Simulation summary

Calculations on a (10-11)-oriented slab of Co<sub>5</sub>Te<sub>6</sub> (thickness ≈ 11 Å, Se substituted for the outermost Te) with N12 yield a density of states within about 0.2 eV of the Fermi level of 0.846 states/eV per atom.
With GGA-PBEsol, we obtain for a (001)-oriented slab of MoNi<sub>5</sub>Pt<sub>6</sub> (thickness ≈ 11 Å, indexed as {110} in the underlying tetragonal cell, Fe substituted for the outermost Ni) a density of states within about 0.2 eV of the Fermi level of 1.077 states/eV per atom, a spin polarisation near the Fermi level of -42.30 % and a largest spin moment on one atom of 3.103 μB.
With PET-MAD-S 1.6 (machine-learned potential), we obtain for a neutral Si vacancy (9-fold site) in MgScPt4Si2 in Amm2 (24-atom cell, from the pure elements) a defect formation energy of 2.09 eV.
With HSEsol+SOC, we obtain for the (11-20) face of Hg<sub>3</sub>S<sub>2</sub>Se in P3m1 (slab thickness = 8.4 Å) (remark: doubtful: the cells may differ in a second way, such as a distortion that only some of them made, so their differences needn't come from the stated change) an electron affinity of 4.62 eV.
With GGA-PBEsol, we obtain for a neutral Al-on-Mn antisite in LaMn2Al2C in P4/mmm (24-atom cell, from the pure elements) a defect formation energy of 1.42 eV.
With HISS+SOC, we obtain for the (10-10) face of In<sub>2</sub>Rh<sub>2</sub>Sn in P-3m1 (slab thickness = 7.7 Å) a density of states within about 0.2 eV of the Fermi level of 0.386 states/eV per atom.
Calculations on a Sn dopant on a Bi site (Sn<sub>Bi</sub>) in BiIn<sub>2</sub>LaTe<sub>4</sub> in P2/m (site fraction 1/4) with r2SCAN meta-GGA yield a substitution energy of -0.06 eV.
With BEEF-vdW, we obtain for In<sub>4</sub>Ni<sub>2</sub>Sc<sub>3</sub> in P-6 a density of states within about 0.4 eV of the Fermi level of 0.467 states/eV per atom.